Calculated properties

Crystal, Space group, Theory, Valence-band separation E_v1 − E_v2 within the VBM spin channel [eV]
CsNaRu₂O₈, #12, r²SCAN, 0.00